Within transition-state theory with Eckart tunneling on ωB97M-V//ωB97X-D3(BJ), the gas-phase protolysis WO2Cl2 + HCOOH → WO2(HCOO)Cl + HCl (remark: this method missed its lab check on rates; a lower saddle may exist) is found to have a high-pressure-limit log₁₀(reaction efficiency per collision) at 100 °C of -9.0, a high-pressure-limit log₁₀(reaction efficiency per collision) at 200 °C of -8.1, a high-pressure-limit log₁₀(reaction efficiency per collision) at 300 °C of -7.5 and a high-pressure-limit log₁₀(reaction efficiency per collision) at 400 °C of -7.1.

Within transition-state theory with Eckart tunneling on ωB97M-V//ωB97X-D3(BJ), the vapor-phase conversion of TaF₅ and BCl₃ into TaClF₄ and BCl₂F by exchange of ligands (remark: not checked against measurements; overstated, as the saddle lies below the reactants) is found to have a high-pressure-limit log₁₀(reaction efficiency per collision) at 100 °C of -1.2, a high-pressure-limit log₁₀(reaction efficiency per collision) at 200 °C of -2.0, a high-pressure-limit log₁₀(reaction efficiency per collision) at 300 °C of -2.6 and a high-pressure-limit log₁₀(reaction efficiency per collision) at 400 °C of -3.0.

the bimolecular oxidative-addition reaction between Mo(CO)₅(g) and H₂O(g) producing MoH(OH)(CO)₅(g) was studied in transition-state theory with Eckart tunneling on ωB97M-V//ωB97X-D3(BJ) (remark: this method missed its lab check on rates; may be far slower at low pressure), where its high-pressure-limit log₁₀(reaction efficiency per collision) at 100 °C equals -17.9, its high-pressure-limit log₁₀(reaction efficiency per collision) at 200 °C equals -14.9, its high-pressure-limit log₁₀(reaction efficiency per collision) at 300 °C equals -12.9 and its high-pressure-limit log₁₀(reaction efficiency per collision) at 400 °C equals -11.4.

Within transition-state theory on HSE06-D3(BJ)//r²SCAN+rVV10, the reaction [C4H10O3P]* + Mo(PhEt)2 → [C4H10O3P]Mo(PhEt)* + PhEt (Mo(PhEt)2 = bis(ethylbenzene)molybdenum) at a full inhibitor layer of butylphosphonic acid (bound by BuPO3H2 + OH* → PC4H10O3* + H2O; 5.4 per nm²), less one molecule per cell, on amorphous Al2O3 with 7.2 OH per nm² (1.11 nm² cell, gas at 10 Pa) (remark: not checked against measurements; from a constrained structure, not a true saddle; one patch of a glass that a learned potential made; the products lie above the transition state; the reference layer relaxed to a lower form; the slab has a lower form; with estimated vibrations) is found to have a log10 of the reaction probability per impingement at T = 250 °C of -23.2.

Within transition-state theory with Eckart tunneling on ωB97M-V//ωB97X-D3(BJ), the vapor-phase reaction of the amidinate Rh(Me-amd)(CO)₂ with NH₃ yielding RhH(Me-amd)(NH₂)(CO)₂ (Me-amd: N,N'-dimethylacetamidinate) (remark: this method missed its lab check on rates; may be far slower at low pressure) is found to have a high-pressure-limit log₁₀(reaction efficiency per collision) at 100 °C of -29.1, a high-pressure-limit log₁₀(reaction efficiency per collision) at 200 °C of -24.0, a high-pressure-limit log₁₀(reaction efficiency per collision) at 300 °C of -20.6 and a high-pressure-limit log₁₀(reaction efficiency per collision) at 400 °C of -18.1.

The reaction MoO2Cl2 → MoO2Cl* + Cl* at a full inhibitor layer of bis(dimethylamino)dimethylsilane (bound by SiMe2(NMe2)2 → SiC6H17N2* + ½ H2; 2.0 per nm²), less one molecule per cell, on bare Mo(110) slab (supercell area 1.54 nm², p_gas = 10 Pa) was studied in transition-state theory on rev-vdW-DF2//r²SCAN+rVV10 (remark: not checked against measurements; an upper limit; with estimated vibrations), where its log10 of the reaction probability per impingement at T = 400 °C equals 0.0.

Within transition-state theory with Eckart tunneling on ωB97M-V//ωB97X-D3(BJ), the gas-phase reaction MoOF4 + Si(OH)2(OSiH3)2 → Mo(OSi(OH)(OSiH3)2)(OH)F4 (second reactant: a molecular model of a geminal silanol; surface modeled: silica) (remark: not checked against measurements) is found to have a high-pressure-limit log₁₀(reaction efficiency per collision) at 100 °C of -18.5, a high-pressure-limit log₁₀(reaction efficiency per collision) at 200 °C of -16.2, a high-pressure-limit log₁₀(reaction efficiency per collision) at 300 °C of -14.6 and a high-pressure-limit log₁₀(reaction efficiency per collision) at 400 °C of -13.4.

the gas-phase reaction C6H5NH2 + SiH(OSiH3)3 → H2 + Si(OSiH3)3(NHC6H5) (second reactant: a molecular model of a hydride; surface modeled: silica) was studied in transition-state theory with Eckart tunneling on ωB97M-V//ωB97X-D3(BJ) (remark: not checked against measurements), where its high-pressure-limit log₁₀(reaction efficiency per collision) at 100 °C equals -27.3, its high-pressure-limit log₁₀(reaction efficiency per collision) at 200 °C equals -23.2, its high-pressure-limit log₁₀(reaction efficiency per collision) at 300 °C equals -20.4 and its high-pressure-limit log₁₀(reaction efficiency per collision) at 400 °C equals -18.5.

Within transition-state theory on rev-vdW-DF2//r²SCAN+rVV10, the reaction Mo(CO)6 → Mo(CO)5* + CO* at a full inhibitor layer of trimethylamine (bound by NMe3 → C3H8N* + ½ H2; 3.4 per nm²), less one molecule per cell, on bare W(110) (1.48 nm² cell, gas at 10 Pa) (remark: not checked against measurements; an upper limit; the inhibitors move aside, over an unknown barrier; with estimated vibrations) is found to have a log10 of the reaction probability per impingement at T = 250 °C of 0.0.

The reaction [C4H9S]* + Ti(NMe2)4 → NMe2* + [C4H9S]Ti(NMe2)3 (Ti(NMe2)4 = tetrakis(dimethylamido)titanium) at a full inhibitor layer of butanethiol (bound by BuSH + OH* → C4H9S* + H2O; 2.7 per nm²) on amorphous TiO2 with 4.1 OH per nm² (1.46 nm² cell, gas at 10 Pa) was studied in transition-state theory on r²SCAN+rVV10 (remark: not checked against measurements; no saddle was found; one patch of a glass that a learned potential made; the products lie above the transition state; with estimated vibrations), where its log10 of the reaction probability per impingement at T = 250 °C equals -2.6.

Within transition-state theory on optB88-vdW//r²SCAN+rVV10, the reaction Ru(dmbd)(CO)3 → Ru(dmbd)(CO)2* + CO* (Ru(dmbd)(CO)3 = tricarbonyl(2,3-dimethylbutadiene)ruthenium) at a full inhibitor layer of butylphosphonic acid (bound by BuPO3H2 → PC4H10O3* + ½ H2; 5.6 per nm²), less one molecule per cell, on pristine TiN(100) (supercell area 1.78 nm², p_gas = 10 Pa) (remark: not checked against measurements; from a constrained structure, not a true saddle; with estimated vibrations) is found to have a log10 of the reaction probability per impingement at T = 250 °C of -44.2.

The reaction MoO2Cl2 → MoO2Cl* + Cl* at a full inhibitor layer of pyridine (bound by pyridine → C5H4N* + H*; 3.8 per nm²), less one molecule per cell, on clean TiSi₂(001) with the C54 structure (supercell area 1.57 nm², p_gas = 10 Pa) was studied in transition-state theory on r²SCAN+rVV10 (remark: not checked against measurements; from a constrained structure, not a true saddle; the slab has a lower form; with estimated vibrations), where its log10 of the reaction probability per impingement at T = 400 °C equals 0.0.

Within transition-state theory with Eckart tunneling on ωB97M-V//ωB97X-D3(BJ), the gas-phase reaction Hf(CH3O)(MeCp)2(CH3) + SiH3NHSiH3 → Hf(N(SiH3)2)(MeCp)2(CH3) + CH3OH (second reactant: a molecular model of an imide bridge; surface modeled: silicon nitride) (remark: not checked against measurements) is found to have a high-pressure-limit log₁₀(reaction efficiency per collision) at 100 °C of -16.1, a high-pressure-limit log₁₀(reaction efficiency per collision) at 200 °C of -14.4, a high-pressure-limit log₁₀(reaction efficiency per collision) at 300 °C of -13.3 and a high-pressure-limit log₁₀(reaction efficiency per collision) at 400 °C of -12.4.

the gas-phase metathesis of TiI₄ with SiH₃N(CH₃)₂ to form Ti(N(CH₃)₂)I3 and SiH₃I was studied in transition-state theory with Eckart tunneling on ωB97M-V//ωB97X-D3(BJ) (remark: not checked against measurements), where its high-pressure-limit log₁₀(reaction efficiency per collision) at 100 °C equals -14.2, its high-pressure-limit log₁₀(reaction efficiency per collision) at 200 °C equals -12.5, its high-pressure-limit log₁₀(reaction efficiency per collision) at 300 °C equals -11.4 and its high-pressure-limit log₁₀(reaction efficiency per collision) at 400 °C equals -10.5.

the gas-phase reaction HfCpCl3 + SiH3OH → Hf(OSiH3)CpCl2 + HCl (second reactant: a molecular model of a lone silanol, in its smallest model; surface modeled: silica) was studied in transition-state theory with Eckart tunneling on ωB97M-V//ωB97X-D3(BJ) (remark: not checked against measurements), where its high-pressure-limit log₁₀(reaction efficiency per collision) at 100 °C equals -7.5, its high-pressure-limit log₁₀(reaction efficiency per collision) at 200 °C equals -7.2, its high-pressure-limit log₁₀(reaction efficiency per collision) at 300 °C equals -7.0 and its high-pressure-limit log₁₀(reaction efficiency per collision) at 400 °C equals -6.9.

the gas-phase reaction Ru(EtCp)2 + Si(OH)(NH2)3 → Ru(OSi(NH2)3)(EtCp) + EtCpH (second reactant: a molecular model of a silanol on nitride; surface modeled: silicon nitride; EtCpH: 1-ethylcyclopentadiene) was studied in transition-state theory with Eckart tunneling on ωB97M-V//ωB97X-D3(BJ) (remark: not checked against measurements; another of the model's groups binds in the highest saddle, which may lie too low; part of the path wasn't followed, so the barrier may be higher), where its high-pressure-limit log₁₀(reaction efficiency per collision) at 100 °C equals -30.5, its high-pressure-limit log₁₀(reaction efficiency per collision) at 200 °C equals -25.6, its high-pressure-limit log₁₀(reaction efficiency per collision) at 300 °C equals -22.3 and its high-pressure-limit log₁₀(reaction efficiency per collision) at 400 °C equals -20.1.

Within transition-state theory with Eckart tunneling on ωB97M-V//ωB97X-D3(BJ), the vapor-phase conversion of RhCl(CO)₂ and SiH₂Cl₂ into RhH(CO)₂ and SiHCl₃ by exchange of ligands (remark: not checked against measurements; overstated, as the saddle lies below the reactants) is found to have a high-pressure-limit log₁₀(reaction efficiency per collision) at 100 °C of 0.0, a high-pressure-limit log₁₀(reaction efficiency per collision) at 200 °C of -0.4, a high-pressure-limit log₁₀(reaction efficiency per collision) at 300 °C of -1.1 and a high-pressure-limit log₁₀(reaction efficiency per collision) at 400 °C of -1.8.

Within transition-state theory on rev-vdW-DF2//r²SCAN+rVV10, the reaction [C4H10O3P]* + Ru(PhEt)(Et-chd) → [C4H10O3P]Ru(PhEt)* + Et-chd (Ru(PhEt)(Et-chd) = (1-ethyl-1,4-cyclohexadiene)(ethylbenzene)ruthenium) at a full inhibitor layer of butylphosphonic acid (bound by BuPO3H2 + OH* → PC4H10O3* + H2O; 3.4 per nm²) on amorphous SiO₂ with 4.1 OH/nm² (supercell area 1.45 nm², p_gas = 10 Pa) (remark: not checked against measurements; no saddle was found; one patch of a glass that a learned potential made; the products lie above the transition state; the slab has a lower form; with estimated vibrations) is found to have a log10 of the reaction probability per impingement at T = 250 °C of -27.8.

Si(CH₃)₄ + SiH₄ → CH₃Si(CH₃)₂SiH₃ + CH₄ (silylation, gas phase) was studied in transition-state theory with Eckart tunneling on ωB97M-V//ωB97X-D3(BJ) (remark: not checked against measurements), where its high-pressure-limit log₁₀(reaction efficiency per collision) at 100 °C equals -49.0, its high-pressure-limit log₁₀(reaction efficiency per collision) at 200 °C equals -39.4, its high-pressure-limit log₁₀(reaction efficiency per collision) at 300 °C equals -33.0 and its high-pressure-limit log₁₀(reaction efficiency per collision) at 400 °C equals -28.5.

the gas-phase protolysis Pt(MeCp)(CH3)3 + HCl → Pt(CH3)3Cl + MeCpH (MeCpH: 1-methylcyclopentadiene) was studied in transition-state theory with Eckart tunneling on ωB97M-V//ωB97X-D3(BJ) (remark: this method missed its lab check on rates; a lower saddle may exist), where its high-pressure-limit log₁₀(reaction efficiency per collision) at 100 °C equals -15.0, its high-pressure-limit log₁₀(reaction efficiency per collision) at 200 °C equals -12.7, its high-pressure-limit log₁₀(reaction efficiency per collision) at 300 °C equals -11.2 and its high-pressure-limit log₁₀(reaction efficiency per collision) at 400 °C equals -10.2.

Within transition-state theory with Eckart tunneling on ωB97M-V//ωB97X-D3(BJ), the bimolecular oxidative-addition reaction between RhCl(CO)₂(g) and N₂H₄(g) producing Rh(NH₂)₂Cl(CO)₂(g) (remark: this method missed its lab check on rates; spin-contaminated; may be far slower at low pressure; the pair may be trapped as a complex) is found to have a high-pressure-limit log₁₀(reaction efficiency per collision) at 100 °C of -15.3, a high-pressure-limit log₁₀(reaction efficiency per collision) at 200 °C of -13.2, a high-pressure-limit log₁₀(reaction efficiency per collision) at 300 °C of -11.8 and a high-pressure-limit log₁₀(reaction efficiency per collision) at 400 °C of -10.8.

Within transition-state theory on r²SCAN+rVV10, the reaction SiH3(NiPr2) → SiH2(NiPr2)* + H* (SiH3(NiPr2) = (diisopropylamino)silane) at a full inhibitor layer of aniline (bound by aniline → C6H6N* + ½ H2; 1.9 per nm²), less one molecule per cell, on bare Ru(0001) slab (supercell area 1.57 nm², p_gas = 10 Pa) (remark: not checked against measurements; an upper limit; with estimated vibrations) is found to have a log10 of the reaction probability per impingement at T = 250 °C of 0.0.

Within transition-state theory with Eckart tunneling on ωB97M-V//ωB97X-D3(BJ), TiCl₄ + SiH₄ → Ti(SiH₃)Cl₃ + HCl (silylation, gas phase) (remark: not checked against measurements) is found to have a high-pressure-limit log₁₀(reaction efficiency per collision) at 100 °C of -30.3, a high-pressure-limit log₁₀(reaction efficiency per collision) at 200 °C of -24.5, a high-pressure-limit log₁₀(reaction efficiency per collision) at 300 °C of -20.7 and a high-pressure-limit log₁₀(reaction efficiency per collision) at 400 °C of -18.1.

Within transition-state theory with Eckart tunneling on ωB97M-V//ωB97X-D3(BJ), the gas-phase addition MoOCl4 + H2O → Mo(OH)2Cl4 (remark: not checked against measurements; may be far slower at low pressure) is found to have a high-pressure-limit log₁₀(reaction efficiency per collision) at 100 °C of -21.4, a high-pressure-limit log₁₀(reaction efficiency per collision) at 200 °C of -17.8, a high-pressure-limit log₁₀(reaction efficiency per collision) at 300 °C of -15.5 and a high-pressure-limit log₁₀(reaction efficiency per collision) at 400 °C of -13.8.

the gas-phase silylation Ti(N(CH3)2)3Cp + Si2H6 → Ti(N(CH3)2)2(SiH3)Cp + SiH3N(CH3)2 was studied in transition-state theory with Eckart tunneling on ωB97M-V//ωB97X-D3(BJ) (remark: not checked against measurements), where its high-pressure-limit log₁₀(reaction efficiency per collision) at 100 °C equals -25.6, its high-pressure-limit log₁₀(reaction efficiency per collision) at 200 °C equals -22.0, its high-pressure-limit log₁₀(reaction efficiency per collision) at 300 °C equals -19.6 and its high-pressure-limit log₁₀(reaction efficiency per collision) at 400 °C equals -17.9.

the vapor-phase conversion of WF₆ and AlH₃ into WHF₅ and AlH₂F by exchange of ligands was studied in transition-state theory with Eckart tunneling on ωB97M-V//ωB97X-D3(BJ) (remark: not checked against measurements; overstated, as the saddle lies below the reactants; the pair may be trapped as a complex), where its high-pressure-limit log₁₀(reaction efficiency per collision) at 100 °C equals -3.8, its high-pressure-limit log₁₀(reaction efficiency per collision) at 200 °C equals -3.7, its high-pressure-limit log₁₀(reaction efficiency per collision) at 300 °C equals -3.5 and its high-pressure-limit log₁₀(reaction efficiency per collision) at 400 °C equals -3.5.

Within transition-state theory with Eckart tunneling on ωB97M-V//ωB97X-D3(BJ), MoO₂F₂ + SiH₂Cl₂ → MoO(SiH₂ClO)ClF₂ (addition, gas phase) (remark: not checked against measurements; may be far slower at low pressure) is found to have a high-pressure-limit log₁₀(reaction efficiency per collision) at 100 °C of -13.8, a high-pressure-limit log₁₀(reaction efficiency per collision) at 200 °C of -12.1, a high-pressure-limit log₁₀(reaction efficiency per collision) at 300 °C of -11.0 and a high-pressure-limit log₁₀(reaction efficiency per collision) at 400 °C of -10.2.

Within transition-state theory with Eckart tunneling on ωB97M-V//ωB97X-D3(BJ), the gas-phase abstraction Ru(chd)(CO)3 + H → Ru(cyclo[CH2CHCHCHCHCH])(CO)3 + H2 (chd: 1,3-cyclohexadiene) (remark: not checked against measurements) is found to have a high-pressure-limit log₁₀(reaction efficiency per collision) at 100 °C of -4.0, a high-pressure-limit log₁₀(reaction efficiency per collision) at 200 °C of -3.6, a high-pressure-limit log₁₀(reaction efficiency per collision) at 300 °C of -3.3 and a high-pressure-limit log₁₀(reaction efficiency per collision) at 400 °C of -3.1.

the gas-phase oxygen transfer Ru(chd)(CO)2 + N2O → RuO(chd)(CO)2 + N2 (chd: 1,3-cyclohexadiene) was studied in transition-state theory with Eckart tunneling on ωB97M-V//ωB97X-D3(BJ) (remark: this method missed its lab check on rates; a lower saddle may exist), where its high-pressure-limit log₁₀(reaction efficiency per collision) at 100 °C equals -20.5, its high-pressure-limit log₁₀(reaction efficiency per collision) at 200 °C equals -17.1, its high-pressure-limit log₁₀(reaction efficiency per collision) at 300 °C equals -14.8 and its high-pressure-limit log₁₀(reaction efficiency per collision) at 400 °C equals -13.2.

Within transition-state theory with Eckart tunneling on ωB97M-V//ωB97X-D3(BJ), MoO₂Cl₂ + SiH₄ → MoO(SiH₃)(OH)Cl₂ (addition, gas phase) (remark: not checked against measurements; may be far slower at low pressure) is found to have a high-pressure-limit log₁₀(reaction efficiency per collision) at 100 °C of -28.2, a high-pressure-limit log₁₀(reaction efficiency per collision) at 200 °C of -23.2, a high-pressure-limit log₁₀(reaction efficiency per collision) at 300 °C of -19.9 and a high-pressure-limit log₁₀(reaction efficiency per collision) at 400 °C of -17.5.

Within transition-state theory with Eckart tunneling on ωB97M-V//ωB97X-D3(BJ), the vapor-phase conversion of MoOF₄ and SiH₂Cl₂ into MoOClF₃ and SiH₂ClF by exchange of ligands (remark: not checked against measurements) is found to have a high-pressure-limit log₁₀(reaction efficiency per collision) at 100 °C of -12.2, a high-pressure-limit log₁₀(reaction efficiency per collision) at 200 °C of -10.7, a high-pressure-limit log₁₀(reaction efficiency per collision) at 300 °C of -9.7 and a high-pressure-limit log₁₀(reaction efficiency per collision) at 400 °C of -9.0.

The reaction OH* + aniline → NHPh* + H2O on (0001)-oriented wurtzite ZnO with a hydroxyl-terminated surface carrying 5.6 bridged OH groups/nm² (supercell area 1.08 nm², p_gas = 10 Pa) was studied in transition-state theory on r²SCAN+rVV10 (remark: this method missed its lab check on sticking probabilities; no saddle was found; the polar slab has an unscreened field), where its log10 of the reaction probability per impingement at T = 250 °C equals 0.0.